1. MgIn$_{2}$HfO$_{6}$ (space group R$\bar{3}$): DFT-HSE06 unit-cell edge length a 5.412 angstrom, cell parameter along the c axis 14.63 angstrom, theoretical density 7.093 g/cc, avg. NN distance r$_{NN}$ 2.085 angstrom, shortest O nearest-neighbour distance 2.081 angstrom, distance from O to its farthest first-shell neighbor 2.361 angstrom
2. Pb$_{3}$ZnSSe$_{3}$ (space group Amm2), 2 GPa: DFT-HSE06 unit-cell edge length a 4.193 angstrom, cell length b 11.43 angstrom, cell parameter along the c axis 8.866 angstrom, theoretical density 7.473 g/cc, avg. NN distance r$_{NN}$ 2.649 angstrom, shortest Pb nearest-neighbour distance 2.743 angstrom
3. ordered Cs$_{2}$AuAs$_{0.5}$P$_{0.5}$ (space group Amm2), -1.6% [100] uniaxial strain: DFT-HSE06 unit-cell edge length a 6.721 angstrom, cell length b 11.07 angstrom, cell parameter along the c axis 7.836 angstrom, theoretical density 5.874 g/cc, avg. NN distance r$_{NN}$ 3.058 angstrom, shortest As nearest-neighbour distance 2.512 angstrom
4. C$_{14}$H$_{4}$S$_{12}$ (space group P$\bar{1}$): r²SCAN+D3(BJ) unit-cell edge length a 6.161 angstrom, cell length b 6.380 angstrom, cell parameter along the c axis 12.20 angstrom, theoretical density 2.035 g/cc, avg. NN distance r$_{NN}$ 1.437 angstrom, shortest H nearest-neighbour distance 1.083 angstrom
5. Zr$_{2}$CrMnCo$_{2}$ (space group Cmcm): DFT-PBEsol (remark: doubtful) unit-cell edge length a 5.005 angstrom, cell length b 8.484 angstrom, cell parameter along the c axis 7.784 angstrom, theoretical density 8.184 g/cc, avg. NN distance r$_{NN}$ 2.539 angstrom, shortest Cr nearest-neighbour distance 2.380 angstrom
6. Fe4Co4N (space group I4/mmm): DFT-PBEsol unit-cell edge length a 5.486 angstrom, cell parameter along the c axis 6.208 angstrom, theoretical density 8.409 g/cc, avg. NN distance r$_{NN}$ 2.001 angstrom, shortest Co nearest-neighbour distance 1.836 angstrom, distance from Co to its farthest first-shell neighbor 3.152 angstrom
7. CoCu$_{5}$Pd$_{3}$ (space group Imm2): DFT-PBEsol unit-cell edge length a 3.536 angstrom, cell length b 8.030 angstrom, cell parameter along the c axis 7.895 angstrom, theoretical density 10.31 g/cc, avg. NN distance r$_{NN}$ 2.553 angstrom
8. ordered VReS0.5Te3.5 (space group P3m1): r²SCAN+rVV10 unit-cell edge length a 3.581 angstrom, cell parameter along the c axis 26.80 angstrom, theoretical density 7.809 g/cc, avg. NN distance r$_{NN}$ 2.652 angstrom
9. C$_{10}$H$_{9}$NO$_{2}$ (space group P2$_{1}$), 2 GPa: r²SCAN+D3(BJ) unit-cell edge length a 7.218 angstrom, cell length b 3.988 angstrom, cell parameter along the c axis 12.96 angstrom, theoretical density 1.571 g/cc, avg. NN distance r$_{NN}$ 1.147 angstrom, shortest O nearest-neighbour distance 1.210 angstrom
10. Nb2MnFeIr2Al2 (space group P-4m2), +1.5% biaxial strain in the (001) plane: DFT-PBEsol unit-cell edge length a 4.344 angstrom, cell parameter along the c axis 5.976 angstrom, theoretical density 10.82 g/cc, avg. NN distance r$_{NN}$ 2.634 angstrom, shortest Fe nearest-neighbour distance 2.631 angstrom, distance from Fe to its farthest first-shell neighbor 2.634 angstrom
11. Rb2PdPtO4 (space group Amm2): DFT-r2SCAN unit-cell edge length a 5.991 angstrom, cell length b 4.769 angstrom, cell parameter along the c axis 12.05 angstrom, theoretical density 5.176 g/cc, avg. NN distance r$_{NN}$ 2.181 angstrom, shortest O nearest-neighbour distance 1.964 angstrom
12. CoNi2Ga (space group P4/mmm), -1% biaxial strain in the (001) plane: DFT-r2SCAN unit-cell edge length a 3.573 angstrom, cell parameter along the c axis 3.523 angstrom, theoretical density 9.085 g/cc, avg. NN distance r$_{NN}$ 2.509 angstrom, shortest Co nearest-neighbour distance 2.509 angstrom, distance from Co to its farthest first-shell neighbor 2.526 angstrom